First-principles data

[PBEsol ΔSCF on r2SCAN+rVV10 geometries] Mo(110), with half a layer of O in threefold hollows (2×1), C atom (bonded to 3 H and Al; one of 2 alike) of intact adsorbed AlMe2Cl, coverage 0.89 per nm² (remark: its lab check passed, but had no case like this; at best metastable, as a reacted form is lower): C 1s XPS peak position on a Fermi-referenced binding-energy scale calibrated with one measured line = 283.38 eV
[r2SCAN ΔSCF on r2SCAN+rVV10 geometries] amorphous HfO2 with 6.7 OH per nm², C atom (bonded to 3 H and N; one of 8 alike) of intact adsorbed Zr(NMe2)4, coverage 0.84 per nm² (remark: its lab check passed, but had no case like this; one small patch, and a learned potential made the glass; at best metastable, as a reacted form is lower; a bond of the surface opens): C 1s XPS binding energy referred to the vacuum level of the surface before adsorption and calibrated to a single measured peak = 290.34 eV
[PBEsol ΔSCF on r2SCAN+rVV10 geometries] α-cristobalite SiO₂(101) surface with 4.9 single silanol groups per nm², C atom (in C5H13OSi; bonded to 3 H and Si; one of 2 alike) of the adsorbed product of the step O-SiMe2(NMe2)* + iPrOH → O-SiMe2(OiPr)* + HNMe2 (earlier: SiMe2(NMe2)2 binds at O-H and loses NMe2 as HNMe2), adsorption density 0.61 nm⁻² (remark: its lab check passed, but had no case like this; the product may have lower forms): C 1s XPS binding energy referred to the vacuum level of the surface before adsorption and calibrated to a single measured peak = 290.15 eV
[PBEsol ΔSCF on r2SCAN+rVV10 geometries] bare Ru(0001), C atom (bonded to 3 H and F) of intact adsorbed CH3F, coverage 0.99 per nm² (remark: its lab check passed, but had no case like this): C 1s XPS peak position on a Fermi-referenced binding-energy scale calibrated with one measured line = 286.47 eV